Ga3AlP4 (space group P-43m), In incorporated on the Al sublattice, ordered alloy | r2SCAN with HSE06 band edges | only stable charge 0.00 e